Q: What does DFT (r2SCAN) give for HfTi$_4$Bi$_4$ in No. 87?
A: The absolute value of the spin moment μ$_S$ at the Hf site (SOC included) is 0.32 μ_B, the absolute value of the spin moment μ$_S$ at the Ti site (SOC included) is 0.88 μ_B and the total spin moment (SOC included) is 4.57 μB per formula unit.